Simulation summary

Formula; Symmetry; Case; Theory; Remark; Isotropic component of the aluminum-27 hyperfine interaction [MHz]; ²⁷Al anisotropic hyperfine constant b (A∥ = a + 2b) [MHz]
alpha-aluminium oxide; No. 167; Al-site Ta (Ta_{Al}), charge -3, spin 1/2, about C1 symmetry, nucleus: Al with 6 O at 1.72 to 2.02 Å, 3.5 Å from the atom with the most spin; DD-PBE0 on HSE06 geometries; "this charge is never the stable one; the isotropic part lacks core polarization"; 13.8; 0.97
wurtzite aluminium nitride; No. 186; Ca–Zr defect pair (Ca_{Al}–Zr_{Al}), charge +1, spin 1/2, about C1 symmetry, nucleus: Al with 4 N at 1.85 to 1.90 Å, 1.9 Å from the atom with the most spin, the lower in isotropic coupling's size of 2 such; r2SCAN on HSE06 geometries; the isotropic part lacks core polarization; -25.5; 0.49